Simulation summary

We ran r2SCAN meta-GGA on trigonal Mg₂Al₂Se₃S₂ in #164 and found that its bulk modulus is 30 GPa.
When monoclinic MgCd₂Te₃ in #9 is calculated with r²SCAN+rVV10, the shear modulus is 13 GPa and the Young's modulus is 36 GPa.
We ran HSE06 hybrid DFT on Ba2IrO5 in Pnma and found that its theoretical least direct gap is 2.06 eV.
When Sn3Se3S in P21/m is calculated with r2SCAN meta-GGA, the density is 4.86 g/cm³, the energy above competing phases is 30 meV/atom and the cohesive energy is 3.33 eV/atom.
When monoclinic Na₂Sb₄O₇ in #15 is calculated with r2SCAN meta-GGA, the theoretical band gap is 3.36 eV.
We ran HSE06 hybrid DFT on monoclinic Al₄SiO₈ in #12 and found that its theoretical least direct gap is 6.68 eV. Experiment gives Al4SiO8 (mullite, Pbam) a band gap of 7.7 eV (single crystal, electron energy loss).
When Hf2ZrN4 in Pnma is calculated with r²SCAN+rVV10, the volume is 11.5 Å³/atom.
When Tl2HgSnS4 in I-42m is calculated with r2SCAN meta-GGA, the shear modulus is 11 GPa and the Young's modulus is 28 GPa.
We ran HSE06 hybrid DFT on CuMnTeO6 in P42nm and found that its theoretical band gap is 1.09 eV.
We ran r²SCAN+U on triclinic Ti₆VO₁₂ in #1 and found that its largest atomic moment is 1.49 μB, its magnetisation is 0.30 T and its lead of parallel spins over the best other order is 5 meV per magnetic atom.
We ran r2SCAN meta-GGA on the (100) perovskite potassium magnesium hydride surface and found that its surface energy is 0.46 J/m2.
We ran r2SCAN meta-GGA on orthorhombic Ba₃Rh in #71 and found that its density is 4.41 g/cm³, its energy above competing phases is 20 meV/atom, its cohesive energy is 3.09 eV/atom and its states at Fermi level is 0.72 per eV per atom.
We ran r²SCAN+U on gamma-Ti3O5 in C2/c and found that its shear modulus is 87 GPa and its Young's modulus is 227 GPa.
When monoclinic Mn₃Al₄Si₂ in #5 is calculated with PBEsol+DMFT at 600 K with a fixed double counting, paramagnetic, the paramagnet's gap by DMFT is 0.0 eV, the mass enhancement by DMFT is 1.73, the electronic heat capacity coefficient γ by DMFT, per formula unit is 52.9 mJ/(mol K²), the largest instantaneous local moment along one axis by DMFT is 2.11 μB and the paramagnet's largest lasting local moment along one axis by DMFT is 0.91 μB.
We ran r2SCAN meta-GGA on monoclinic RbCO₂F in #14 and found that its net magnetic moment is 0.00 μB/atom.
When Co3Ga2 in P4/mmm is calculated with r2SCAN meta-GGA, the shear modulus is 73 GPa and the Young's modulus is 193 GPa.
When Ra2NF in R-3m is calculated with r2SCAN meta-GGA, the bulk modulus is 47 GPa.
When orthorhombic Cu₂GeTeS₂ in #44 is calculated with r2SCAN meta-GGA, the volume is 20.9 Å³/atom.
When tetragonal Ni₂RhP in #82 is calculated with r2SCAN meta-GGA (remark: the magnetic order is undecided), the net magnetic moment is 0.00 μB/atom.
When cubic Ba₃AlO in #221 is calculated with r2SCAN meta-GGA, the density is 4.61 g/cm³, the cohesive energy is 3.71 eV/atom and the states at Fermi level is 0.69 per eV per atom.
We ran r2SCAN meta-GGA on orthorhombic La₂RuN₃ in #71 and found that its shear modulus is 84 GPa and its Young's modulus is 215 GPa.
When the (331) cubic Ta₂WRu surface in #225 is calculated with r2SCAN meta-GGA, the surface energy is 3.35 J/m2.
We ran r2SCAN meta-GGA on rhombohedral yttrium oxide (Y₂O₃) in #167 and found that its shear modulus is 67 GPa and its Young's modulus is 174 GPa. As measured, Y2O3 (Ia-3) has a Young's modulus of 173 GPa (polycrystal, 293 K). As measured, Y2O3 (cubic, Ia-3) has a shear modulus of 66.3 GPa.
When tetragonal Al₂SiTe in #122 is calculated with derived from diffusion Monte Carlo on cohesion (with LDA's fixed nodes) and from the RPA on formation and cohesion (on r²SCAN's orbitals), the shortfall of the RPA's cohesive energy is 0.19 eV per atom.
When CdI2-type magnesium iodide is calculated with r²SCAN+rVV10, the density is 4.49 g/cm³, the energy above competing phases is -654 meV/atom and the cohesive energy is 2.80 eV/atom. As measured, it has a density of 4.43 g/cm³ (298 K) and a cohesive energy of 180 kcal/mol.
When the (021) orthorhombic Sc₂Ni₃Ga₅ surface in #36 (spin-unpolarized) is calculated with r2SCAN meta-GGA, the surface energy is 1.51 J/m2.
When monoclinic Rb₆AlSb₃ in #11 is calculated with HSE06 hybrid DFT, the theoretical least direct gap is 0.95 eV.
We ran r2SCAN meta-GGA on monoclinic SbO₂(OH) in #14 and found that its bulk modulus is 81 GPa.
We ran r2SCAN meta-GGA on hexagonal WCo₇ in #187 (remark: not an altermagnet) and found that its spin polarisation of a current along its best direction is 0.00 %, its largest altermagnetic splitting is 0.00 eV and its mean altermagnetic splitting is 0.000 eV.
We ran r²SCAN+rVV10 on the (110) tetragonal Ga₂GeSe surface in #122 and found that its ionization energy is 5.07 eV.
We ran r2SCAN meta-GGA on hexagonal Zr₅Ir₃ in #193 and found that its density is 11.10 g/cm³, its energy above competing phases is 11 meV/atom, its cohesive energy is 7.03 eV/atom and its states at Fermi level is 0.84 per eV per atom.
We ran r2SCAN meta-GGA on rhombohedral calcium nitride hydride (Ca₂NH) in #166 and found that its bulk modulus is 55 GPa.